When monoclinic BaGeAs2O8 (C2/m) ((001) biaxial strain, ε = -1%) is calculated with DFT (PBEsol), the calculated VBM–CBM gap is 3.09 eV.